Computed values

When Tm₂S₃ (Pnma, no. 62) is calculated with r2SCAN+rVV10 (remark: 4f moments left out), the net moment is 0.00 μB per atom. We ran anisotropic Eliashberg theory in r2SCAN on Pd₅ZnS (P4/mmm, no. 123) and found that its superconducting temperature by anisotropic Eliashberg theory in r2SCAN, with any correction for spin-orbit coupling is 0.0 K. When Pr3In2Sn3 (Cmcm) is calculated with isotropic Eliashberg theory in r2SCAN, the superconducting temperature by isotropic Eliashberg theory in r2SCAN is 0.0 K. When YIn₃N₄ (Cm, no. 8) is calculated with Boltzmann equation in r2SCAN, the share of the lattice thermal conductivity that is tunnelling between modes at 300 K by the Boltzmann equation in r2SCAN is 0.00 %, the ratio of the best direction's lattice thermal conductivity to the worst's at 300 K by the Boltzmann equation in r2SCAN is 1.40, the lattice thermal conductivity in its worst direction at 300 K by the Boltzmann equation in r2SCAN is 37.51 W/(m K), the mean width of the phonons, as a share of their frequency, at 300 K by the Boltzmann equation in r2SCAN is 0.30 % and the mean lattice thermal conductivity in r2SCAN at 300 K is 44.5 W/(m K).